DFT results

2H-MoTe2 in P6_3/mmc, no. 194, atomically thin sheet, 2 layers by rVV10 → cleavage energy Ecl 0.47 J/m2